(100) tetragonal Sc4AsTe3 surface in I4/mmm, tetragonal, 11.4 Å thick film; PET-MAD-S 1.6 (machine-learned potential); surface energy 0.3 J/m²
Ga2Ge2O7 in P21/c, (010) surface, 14.6 Å film; vdW-DF3-opt1 (remark: doubtful: it includes the strain energy of another functional's geometry); surface energy 1.1 J/m²
(11-20) trigonal MgCdZnSe3 surface in P3m1, trigonal, 4.2 Å thick film; DFT (PBEsol); surface energy 0.3 J/m²
(11-20) trigonal CsCaInBr6 surface in P312, trigonal, 14.4 Å thick film; mBEEF (remark: doubtful: it includes the strain energy of another functional's geometry); surface energy 0.2 J/m²
HfN in P63/mmc, (10-10) surface, 10.8 Å film; DFT (PBEsol); surface energy 2.4 J/m²
(100) tetragonal BaNi2Ga2 surface in I4/mmm, tetragonal, 4.2 Å thick film; HSE06 hybrid DFT (remark: doubtful: it includes the strain energy of another functional's geometry); surface energy 0.8 J/m²
Cd5ZnO6 in C2/m, (010) surface, 9.8 Å film; PBEsol+D3 (remark: doubtful: it includes the strain energy of another functional's geometry); surface energy 1.7 J/m²
(100) tetragonal BaCrS2 surface in P4/nmm, tetragonal, 11.4 Å thick film; SevenNet-0 (machine-learned potential); surface energy 0.5 J/m²